Simulation summary

sodium lithium antimonide (NaLi<sub>2</sub>Sb) (space group Fm-3m, no. 225) was studied in MACE-MPA-0 (machine-learned potential), where its formation energy equals -0.58 eV/atom.
VReS₃Te (space group P3m1, no. 156) (in the unit cell of WReS₃Te) was studied in vdW-DF2, where its net magnetic moment equals 0.13 μB/atom.
lutetium cobalt oxide (LuCo<sub>7</sub>O<sub>12</sub>) (space group Immm, no. 71) was studied in PBE+U, where its net magnetic moment equals 0.10 μB/atom.
Si4Ge3Sn (space group Pm) (+2% biaxial strain in the (001) plane) was studied in HSE06 (remark: doubtful: the step to a band edge, which was taken from another method's bands, may not hold here), where its calculated smallest direct gap equals 0.701 eV.
Within mBJ, Li<sub>2</sub>NbPO<sub>6</sub> (space group R3, no. 146) (on the lattice of Li2NbSbO6) is found to have a calculated band gap of 3.20 eV.
A nanosheet of ordered GeS<sub>0.5</sub>Se<sub>1.5</sub> (on the lattice of Sn2SSe3) was studied in HSEsol, where its electron affinity equals 5.99 eV.
sodium scandium nickel silicide (NaScNi<sub>4</sub>Si<sub>2</sub>) (space group P-6m2, no. 187) was studied in PET-OMat-S (machine-learned potential), where its elastic constant C44 equals 26.25 GPa, its Poisson's ratio (Hill average) equals 0.241, its longitudinal speed of sound in a polycrystal equals 4.971 km/s, its transverse speed of sound in a polycrystal equals 2.903 km/s and its elastic Debye temperature equals 385.9 K.
Ge3TiO8 (space group Immm) was studied in GLLB-SC (remark: doubtful), where its mean electron effective mass equals 0.59 m_e.
titanium molybdenum selenide (TiMoSe<sub>2</sub>) (space group P-3m1, no. 164) was studied in PBEsol+SOC, where its density of states within about 0.2 eV of the Fermi level equals 0.783 states/eV per atom and its mean Fermi velocity equals 3.458 10⁵ m/s.
SiSn (space group Pmma) (-2% uniaxial strain along [010]) was studied in GFN1-xTB (tight binding), where its lowest optical phonon at the zone centre (negative if imaginary) equals 16.52 cm⁻¹.
Within PET-OMat-S (machine-learned potential), ordered TaAs<sub>1.5</sub>P<sub>0.5</sub> (space group Cm, no. 8) (+2% uniaxial strain along [001]) is found to have a lowest optical phonon at the zone centre (negative if imaginary) of 118.8 cm⁻¹.
2H-AlN (+1.5% biaxial strain in the (0001) plane, other dimensions held) was studied in PBE+D4, where its calculated band gap equals 3.96 eV. As measured, unstrained AlN (2H, P63mc) has a band gap of 6.2 eV (300 K).
Within B3LYP, ordered Hf<sub>0.5</sub>Zr<sub>0.25</sub>Ti<sub>0.25</sub>O<sub>2</sub> (space group Pm, no. 6) is found to have a calculated smallest direct gap of 4.895 eV.
ordered Mg<sub>0.2</sub>Zn<sub>0.8</sub>S<sub>0.8</sub>Se<sub>0.2</sub> (space group R3m, no. 160) was studied in PBEsol, where its mean electron effective mass equals 0.16 m_e.
InAl<sub>2</sub>As<sub>2</sub>Bi (space group P3m1, no. 156) was studied in r2SCAN+SOC, where its calculated band gap equals 0.00 eV.
tantalum tungsten molybdenum phosphide (TaWMo<sub>2</sub>P<sub>4</sub>) (space group Pmm2, no. 25) (+1.6% biaxial strain in the (001) plane) was studied in revPBE+SOC, where its density of states within about 0.2 eV of the Fermi level equals 0.390 states/eV per atom.
FeGeSiO<sub>6</sub> (space group P2, no. 3) was studied in LDA, where its largest spin moment on one atom equals 2.951 μB.
Within HSE03, rubidium magnesium scandium arsenide (RbMg<sub>4</sub>ScAs<sub>4</sub>) (space group P2/m, no. 10) (+1% biaxial strain in the (001) plane) is found to have a calculated band gap of 0.99 eV.
In5GaAl2N6Sb2 (space group Pm) was studied in r2SCAN, where its formation energy equals -0.39 eV/atom.
ordered Sn<sub>0.5</sub>Ge<sub>0.25</sub>Si<sub>0.25</sub>O<sub>2</sub> (space group C2, no. 5) (-1.5% biaxial strain in the (001) plane, other dimensions held) was studied in MACE-MPA-0+D3(BJ) (machine-learned potential), where its energy relative to the unstrained cell equals 0.560 meV/atom and its mean in-plane stress, positive in tension equals -0.369 GPa.
Hf3BC2 (space group I4/mmm) (at 4 GPa) was studied in PBE, where its calculated band gap equals 0.00 eV.
Ge3Si3N8 (space group R-3m) was studied in PET-OMAD-S+D3(BJ) (machine-learned potential), where its volume equals 8.9 Å³/atom.
Within PET-MAD-S 1.6 (machine-learned potential), TaW4Ti3 (space group Cmmm) is found to have a volume of 16.5 Å³/atom.
Within PBE, HfCoGe2Si2 (space group R3m) is found to have a density of states within about 0.2 eV of the Fermi level of 0.287 states/eV per atom.